rhombohedral SrC<sub>2</sub>O<sub>2</sub>N<sub>2</sub> in R3c by HSE → calculated band gap 5.38 eV